Simulation summary

crystal	case	method	result
gas-phase ligand exchange via proton transfer NbI₅ + HN(CH₃)₂ → Nb(N(CH₃)₂)I4 + HI	-	ωB97X-D3(BJ)	Nb-N distance (new bond in the first product) 1.88 Å; Nb-N Mayer bond order (new bond in the first product) 1.33; Hirshfeld charge on the Nb in the first product 0.56 e; H-I distance (new bond in the second product) 1.61 Å; H-I Mayer bond order (new bond in the second product) 0.99
product complex of the gas-phase ligand exchange Nb((CH3)3CN)(N(CH3)2)3 + SiH2I2 → Nb((CH3)3CN)(N(CH3)2)2I + SiH2IN(CH3)2	total electron spin 0	ωB97X-D3(BJ)	Nb-N distance (bond that the reaction breaks) 2.34 Å; Nb-N Mayer bond order (bond that the reaction breaks) 0.39; Si-I distance (bond that the reaction breaks) 5.13 Å; Si-I Mayer bond order (bond that the reaction breaks) 0.00; Nb-I distance (bond that the reaction forms) 2.73 Å; Nb-I Mayer bond order (bond that the reaction forms) 0.99